## Mg4NbRh5 [P4/mmm, No. 123], (101) surface plane, 12.2 Å film
HSE06 results
calculated band gap: 0.0 eV

## TaNbGe4 [C2/m, No. 12], (110) surface plane, 9.4 Å film
PBEsol results
calculated band gap: 0.0 eV

## BiIn2Sb3Te9 [Cm, No. 8], two-dimensional crystal, 2 layers
vdW-DF-C09 results
calculated band gap: 0.2 eV

## YHfP2, slab model of the (11-20) surface, about 8 Å thick (on the ordered crystal's own axes)
HSE12s results
calculated band gap: 0.0 eV

## CaMgIn [P4/nmm], (001) surface, 16.4 Å film
HSE06 results
calculated band gap: 0.0 eV

## BaSrSi [F-43m]
HSE06 results
calculated band gap: 0.6 eV

## LaFe2Si, slab model of the (11-20) surface, about 8 Å thick (on the ordered crystal's own axes), with Ni for the outermost Fe
HSE12s results
calculated band gap: 0.0 eV

## Mg3S2Se [Immm], (010) surface, 13.2 Å film
HISS results
calculated band gap: 3.5 eV

## NiBi3 [Pnma, No. 62]
HSE06 results
calculated band gap: 0.0 eV
experiment: band gap 0 eV (orthorhombic, a metal, no gap)

## La2AsTe [R-3m, No. 166]
HSE06 results
calculated band gap: 0.0 eV

## ZrNbGa [P4/nmm], (100) surface, 9.6 Å film
HSE06 results
calculated band gap: 0.0 eV

## CaSn2S5 [Pmmn], sheet, 3 layers
HSE06+D3(BJ) results
calculated band gap: 2.3 eV

## Ti2W [I4/mmm, No. 139], (110) surface plane, 11.3 Å film
v2-sregTM results
calculated band gap: 0.0 eV

## Sr2SbNO3 [Cmcm, No. 63]
SCAN results
calculated band gap: 1.1 eV

## W3Se2S3Te [Cm, No. 8]
r²SCAN+D3(BJ) results
calculated band gap: 1.0 eV

## Y3Ni2AuIn3 [P-62m], (10-10) surface, 13.0 Å film
HSE06 results
calculated band gap: 0.0 eV